Computed values

rev-vdW-DF2//r2SCAN+rVV10 run on β-ZrF4(100) with one ZrF4 adunit, reaction Zr(CH3)2* + 2 F* → ZrF2(CH3)2(g) at the added Zr atom (originally bonded to 6 F), 1.54 nm² cell (remark: not checked against measurements) finished: energy change on desorption of the etch product = 1.24 eV
PBEsol on HSE06 geometries run on HfZrO4 [Pc], C on O's site, polar orthorhombic phase, Hf and Zr in alternate (001) planes, charge -1, spin 1/2, on the O site with 2 Hf and 2 Zr at a mean 2.19 Å, about C1 symmetry, nucleus: Hf with 7 O at 2.04 to 2.25 Å, 4.23 Å from the atom with the most spin (remark: this charge is never the stable one) finished: net spin within the atom's Voronoi cell = 0.006 electrons
r2SCAN with semicore states run on amorphous In-Ga-Zn oxide (In:Ga:Zn = 5:1:3), O atom (bonded to 2 In and 2 Zn at 1.95 to 2.19 Å) (the higher in coupling of 2 such), defect-free, quenched sample 2 (remark: such values missed their lab check; a learned potential made the glass) finished: C_Q(¹⁷O) = -1.16 MHz
r2SCAN+rVV10 run on single W adatom on the W_0.75Bi_0.25 surface alloy on W(110) (alloyed in the top layer only) (remark: this method missed its lab check on metal adatoms; the added element's arrangement is assumed; one such structure, met by chance) finished: adsorption energy from the free atom, once it has entered or rearranged the surface = -9.715 eV
DD-RSH-CAM run on diamond cubic Si [Fd-3m, #227], substitutional vanadium atom (remark: not converged with the cell's size; less sure for a partly filled d or f shell; a charge may not be stable; this method missed its lab check) finished: donor level (+1/0) above Ev = 0.00 eV, donor ionization energy (+1/0) = 1.08 eV
harmonic transition-state theory on optB88-vdW//rev-vdW-DF2 run on conversion of adsorbed RuF5 and adsorbed AlCl3 into adsorbed AlCl3F and adsorbed RuF4 on Al-terminated RuAl(100) (remark: the same calculation in rev-vdW-DF2 missed its lab check on barriers) finished: lg(kf/s⁻¹) at 200 °C, site-normalised, unit coverages = 6.9, lg(kf/s⁻¹) at 300 °C, site-normalised, unit coverages = 8.0, lg(kf/s⁻¹) at 400 °C, site-normalised, unit coverages = 8.8, log10 of the site-normalized backward rate constant in s⁻¹ at unit coverages, 300 °C = -10.9
r2SCAN+rVV10 run on ScF3(100), fivefold site, top Sc atom (originally bonded to 5 F) carrying 3 Br (the surface has 3 F fewer), 1.62 nm² cell (remark: a state may be metastable) finished: QTAIM charge of the Sc atom = 2.15 e, overall QTAIM (Bader) charge of the ligands = -2.04 e, outward movement of the Sc atom = 0.09 angstrom, shortest surface bond of the Sc atom = 1.96 angstrom, number of bonds still linking the Sc atom to the surface = 3
CCSD(T)//ωB97X-D3(BJ) run on reaction CH2ClBr(g) + e⁻ → CH2Cl⁺(g) + Br(g) + 2e⁻ finished: thermochemical threshold at 0 K = 11.39 eV
r2SCAN run on amorphous InGaO_x (In/Ga = 2/1), In atom (with a share of the trapped electrons; neighbours O at 2.17, 2.19, 2.22 and 2.29 Å; nearest metal In at 2.97 Å; 3.59 Å from the defect) at interstitial H (charge -1; as a hydroxyl; nearest metals In at 2.4 Å, In at 2.6 Å, In at 2.7 Å, In at 2.8 Å and Ga at 3.1 Å) (remark: such values missed their lab check, which had only other elements; a learned potential made the glass; metals trap two of the electrons, and in HSE06 such forms are almost never as stable as charge +1; the sign means little, as η is near 1) finished: C_Q(¹¹⁵In) = 101 MHz, electric field gradient asymmetry parameter = 0.93
HSE06 on r2SCAN geometries run on amorphous InZnO_x (In/Zn = 1/1), O atom (bonded to 3 In and 1 Zn; 3.40 Å from the defect) at an O vacancy (charge 0; the missing O was bonded to 2 In and 1 Zn; nearest metals Zn at 1.7 Å, In at 1.7 Å, In at 2.1 Å, In at 3.2 Å and In at 3.4 Å) (remark: such values missed their lab check; a learned potential made the glass) finished: C_Q(¹⁷O) = -1.43 MHz
a collision-limit estimate on r2SCAN-D4//PBE0-D3(BJ) run on the gas-phase reaction WCl5(NEtMe) → WCl5 + NEtMe (remark: not checked against measurements; spin-orbit coupling is treated only roughly) finished: log10 of an upper bound on the high-pressure rate constant in s⁻¹ at 200 °C = -3.1, log10 of an upper bound on the high-pressure rate constant in s⁻¹ at 300 °C = 0.8, log10 of an upper bound on the high-pressure rate constant in s⁻¹ at 400 °C = 3.6
ωB97M-V/SMD//B3LYP-D4 run on wet-etch step in which aqueous HF2⁻ and NH4⁺ together break the Si-O bond of the SiO2 model Si(OH)2F-OSi(OH)3, 3 further explicit waters, etchant at 1 mol/L, its parts already together, associative path (remark: this method missed its lab check) finished: electronic energy ΔE of the product complex referenced to the free reactants = -99.1 kJ mol⁻¹
a collision-limit estimate on r2SCAN-D4//PBE0-D3(BJ) run on the gas-phase reaction MoO2(NMe2)2 → MoO2(NMe2) + NMe2 (remark: not checked against measurements) finished: log10 of an upper bound on the high-pressure rate constant in s⁻¹ at 200 °C = -14.9, log10 of an upper bound on the high-pressure rate constant in s⁻¹ at 300 °C = -8.8, log10 of an upper bound on the high-pressure rate constant in s⁻¹ at 400 °C = -4.5
rev-vdW-DF2 run on a 5-layer stack of MoS2 in AbA CaC BcB AbA BaB stacking, sites lettered from the bottom, anions in capitals (remark: not checked against measurements) finished: fixed lattice constant (a = a_monolayer) = 3.163 angstrom, interlayer E_bind (per interface) = 22.69 meV Å⁻², out-of-plane potential difference (top minus bottom, in vacuum) = 189.2 mV, 2D polarization Pz (+z upward, normal to the layers) = 1.675 pC/m
RPBE-D3//r2SCAN+rVV10 run on SiMe2(NMe2)2 adsorbed on α-cristobalite SiO2(101) with 4.9 single silanols per nm², coverage 0.61 per nm², intact (remark: the same calculation in r2SCAN+rVV10 missed its lab check) finished: adsorption energy E_ads (negative = exothermic) = -0.99 eV
DLPNO-CCSD(T)/CBS//B3LYP-D4 plus ωB97M-V/SMD solvation with no outer waters and a literature proton hydration energy run on the aqueous equilibrium [Cu(NH3)(H2O)2]⁺ ⇌ [Cu(NH3)(OH)] + H2O + H⁺ (remark: the same calculation in ωB97M-V/SMD missed its lab check; the method's mean absolute error on like measurements is 4.4 log units) finished: pK_a at 25 °C = 5.4
ωB97M-V//ωB97X-D3(BJ) run on loss of F⁺ from gas-phase RuO2F⁺ leaving neutral RuO2 (remark: not checked against measurements; the double hybrid and the other functionals disagree; a ground state's spin is unsure) finished: dissociation energy at 0 K = 10.32 eV
rev-vdW-DF2 run on surface step SiFI2(ads) → SiI2(ads) + F(ads) on CsCl-structured RuSi(110) with mixed Ru/Si termination (remark: not checked against measurements) finished: reaction energy E_rxn, non-interacting separate adsorbates = 1.12 eV
B3LYP-D4/C-PCM run on the fourth intermediate in the aqueous cleavage of the Hf-N bond of Hf(NH2)3-NHHf(NH2)3 (a cluster model of a nitrogen-rich nitride of Hf) by H3PO4, 3 further explicit waters, etchant at 1 mol/L, a path on which the metal first binds the new group; at this point: with the bond whole and a new group other than water on the metal finished: d(Hf–N) for the bond to the leaving group = 2.324 angstrom
RPBE//rev-vdW-DF2 run on COOH(ads) → CO(ads) + OH(ads) on ScSi(010) (Sc/Si termination, cell axes c < a < b) (remark: not checked against measurements; the program warned about an electronic state) finished: reaction energy E_rxn, non-interacting separate adsorbates = -1.17 eV
PBE0-D3(BJ)//ωB97X-D3(BJ) run on gaseous Cu(CO)⁻, singlet, in loosely held pieces, anion of: carbonylcopper (remark: a ground state's spin is unsure) finished: singlet–triplet splitting ΔEST (triplet minus singlet, no ZPE) = 0.29 eV
CCSD(T)//ωB97X-D3(BJ) run on gas-phase ion-pair dissociation e⁻ + SiCl2I → SiCl2⁺ + I⁻ + e⁻ (remark: not checked against measurements) finished: thermochemical threshold at 0 K = 7.98 eV
transition-state theory on r2SCAN+rVV10 run on OH-terminated amorphous Ta2O5 (4.7 OH nm⁻²), MoCl5 adsorbed on a full inhibitor layer of ethanol (bound by EtOH + OH* → C2H5O* + H2O; 4.7 per nm²), less one molecule per cell,, 1.27 nm² cell (remark: not checked against measurements; it binds more strongly between the inhibitors; one patch of a glass that a learned potential made; rates may be too high at low temperature; the slab has a lower form; with estimated vibrations) finished: Arrhenius activation energy for molecular desorption (400 °C) = 1.02 eV, log10 of the prefactor of molecular desorption in s⁻¹ at 400 °C = 16.9, log10 of the molecular desorption rate constant in s⁻¹ at 250 °C = 7.1, log10 of the molecular desorption rate constant in s⁻¹ at 400 °C = 9.3, log10 of the molecular desorption rate constant in s⁻¹ at 550 °C = 10.7
r2SCAN run on a-InGaZnO4 obtained at a quenching rate of 3 K ps⁻¹, O atom (bonded to 2 In and 2 Zn; 3.58 Å from the defect) at interstitial H (charge +1; as a hydroxyl; nearest metals In at 2.5 Å, In at 2.7 Å, In at 2.7 Å, Zn at 2.7 Å and Ga at 2.7 Å) (remark: not checked against measurements; a learned potential made the glass; without the cell's charged background, about 0.2 eV higher per unit of positive charge; with the core hole its sign may differ) finished: initial-state O 1s core-level binding energy shift relative to the O average in the defect-free film = 0.48 eV, O 1s binding energy shift without final-state effects, relative to the same atom in the absence of the defect = 0.14 eV
ωB97M(2)//PBE0-D3(BJ) run on gas-phase reaction CH2CHCHCO → CH2CHCH + CO (remark: not checked against measurements; a species has a lower, rearranged form) finished: heat of reaction, ΔH, at 298 K = 275.0 kJ mol⁻¹
CCSD(T)//ωB97X-D3(BJ) run on capture of a free electron by vapor-phase BCl(NH2) with dissociation to BCl⁻ + NH2 (remark: not checked against measurements) finished: thermochemical threshold at 0 K = 4.02 eV
r2SCAN+rVV10//rev-vdW-DF2 run on the reaction CFO* → CF* + O* on Mo(110) (remark: the same calculation in rev-vdW-DF2 missed its lab check) finished: reaction barrier measured from the adsorbed reactant = 0.39 eV
r2SCAN run on yttrium-doped wurtzite GaN (33.3% of cation sites), stress-free, one quasi-random Ga32Y16N48 cell, uniform polarization reversal through the layered hexagonal structure finished: spontaneous polarisation along c, taken as half the switched charge = 105.9 μC/cm2
optB88-vdW//rev-vdW-DF2 run on cyclic surface species cyclo[C(CH2CH3)CH2CH2CHCH] on the mixed aluminum/nickel-terminated NiAl(110) face (remark: the same calculation in rev-vdW-DF2 missed its lab check) finished: formation energy referenced to gas-phase CH4 and H2 = 5.90 eV
r2SCAN-D4//ωB97X-D3(BJ) run on gaseous NiClBr, name: bromochloronickel (remark: not checked against measurements) finished: vertical ionisation energy (VIE) = 10.40 eV, adiabatic EA = 2.65 eV
r2SCAN+rVV10 run on polar orthorhombic (Pca21) Hf0.5Zr0.5O2 with Er on 6.25% of the cation sites and compensating vacancies on 1.56% of the O sites, stress-free, one quasi-random Hf15Zr15Er2O63 cell finished: mean net Bader charge of Er = 2.20 e, mean net Bader charge of Hf = 2.73 e, mean net Bader charge of Zr = 2.69 e, mean net Bader charge of O = -1.36 e
r2SCAN+rVV10 run on initially bare TiN(100), after adsorbing 22.4 O per nm², removal of one surface atom as Ti(g), 0.71 nm² cell (remark: not checked against measurements; a rebuilt layer, which a real surface needn't reach; an upper bound; the slab may be too thin) finished: E_removal (easiest site found, any ligands from the surface) = 10.06 eV